* Sn on Ga's site near the interface of amorphous SiO2 on amorphous InGaZnO4 (model 2), 2.5 Å into the amorphous InGaZnO4 from interface 1: r2SCAN meta-GGA (remark: one site in one model; shallow levels aren't counted; includes a wider rearrangement of the stack) stable charge across the gap of amorphous InGaZnO4 1 e